The (10-10) surface of CeCuAl in P-62m (5.9 Å film) was studied in PBEsol+SOC, where its electron work function equals 2.7 eV.
Within PBEsol, Pd substituting for Nb in L12 NbRu3 in Pm-3m (1 in 8) is found to have an electronic DOS in a window of about ±0.4 eV centered on the Fermi energy of 1.091 states/eV per atom.
A neutral indium vacancy defect (next to 4 Au, 3 In and 3 Sn) in triclinic Au4In4Sn3Sb in P1 (calculated in a cell of 36 atoms) was studied in PBEsol, where its electronic DOS in a window of about ±0.4 eV centered on the Fermi energy equals 0.389 states/eV per atom.
Within r²SCAN+SOC, a neutral gallium vacancy defect in orthorhombic Ru3GaAl2 in Cmmm (calculated in a cell of 24 atoms) is found to have an electronic DOS in a window of about ±0.4 eV centered on the Fermi energy of 0.895 states/eV per atom.
Within r²SCAN+D3(BJ), a sheet of Sc2PTe2 in R-3m (2 layers) (remark: doubtful) is found to have an electron work function of 5.7 eV.
Within r2SCAN, a neutral Pt-on-Al antisite in LaPt2Al3 in P6/mmm (36-atom cell, from the pure elements) is found to have a formation enthalpy of -0.4 eV.
The (110) surface of Al2SiS in I-42d (11.7 Å film) was studied in HISS, where its ionization potential (IP) equals 5.7 eV.
Within PBEsol, Ni3Si4 in C2/m is found to have a volume of 12 A^3/atom.
Within PBEsol, a sheet of InS is found to have an ionization potential (IP) of 6.4 eV.
tetragonal Mo5Ir4Rh in P4/mmm was studied in r2SCAN, where its electronic DOS in a window of about ±0.2 eV centered on the Fermi energy equals 0.510 states/eV per atom.
Within r²SCAN+D3(BJ), silicon at the gallium position (3-fold site) in monoclinic GaB3N2P2 in Cm (substituted fraction x = 1/4) is found to have an electronic DOS in a window of about ±0.4 eV centered on the Fermi energy of 0.132 states/eV per atom.
Within r2SCAN, triclinic Ag6Ga4Al2Se5S7 in P1 is found to have a ΔHf of -0.7 eV/atom.
The (110) surface plane of cubic ZrRuCoGa in F-43m (8.6 Å slab) was studied in PBEsol, where its E_surf equals 2.2 J/m2.
The (001) surface plane of orthorhombic Ti2TaCo3 in Imma (5.9 Å slab) was studied in PBEsol, where its theoretical E_gap equals 0.0 eV.
Within HSE06, monoclinic Ba2Pt2In in C2/c is found to have an electronic DOS in a window of about ±0.2 eV centered on the Fermi energy of 0.291 states/eV per atom.
Within r2SCAN, antimony at the aluminum position in cubic AlN in Fm-3m (substituted fraction x = 1/27) is found to have a theoretical largest eigenvalue gap in the neighborhood of the Fermi level of 2.903 eV and a theoretical E_gap (HOMO-LUMO) of 2.903 eV. In experiments on undoped AlN (phase not stated), the band gap is 6.2 eV (298 K, second group's measurement, ±0.1 eV, optical absorption).